Task: estimate the harmonic transition-state theory on RPBE//rev-vdW-DF2 result for dissociation of adsorbed cyclo[CH(CH₃)CH₂CH₂CH₂CH₂] into cyclo[C(CH₃)CH₂CH₂CH₂CH₂]* and H* on Ru(0001) (remark: the reactant is unbound in this method, so this means little).
Answer: log10(k_f/s⁻¹) at 200 °C 0.5, log10(k_f/s⁻¹) at 300 °C 2.6 and log10(k_f/s⁻¹) at 400 °C 4.0